Computed values

When Ti2CTe in P6_3/mmc is calculated with r2SCAN meta-GGA, the mean Bader charge (Ti) is 1.53 e, the mean Bader charge (C) is -2.09 e and the mean Bader charge (Te) is -0.97 e.
When SrAu5Si2 in Immm is calculated with r2SCAN meta-GGA, the mean Bader charge (Sr) is 1.49 e, the mean Bader charge (Au) is -0.62 e and the mean Bader charge (Si) is 0.81 e.
We ran r2SCAN meta-GGA on Li3MnNp3Se8 in R-3m and found that its mean Bader charge (Li) is 0.91 e, its mean Bader charge (Mn) is 1.21 e, its mean Bader charge (Np) is 1.82 e and its mean Bader charge (Se) is -1.18 e.
When Ca2Zn3Al in Cm is calculated with r2SCAN meta-GGA, the mean Bader charge (Ca) is 1.35 e, the mean Bader charge (Zn) is -0.87 e and the mean Bader charge (Al) is -0.08 e.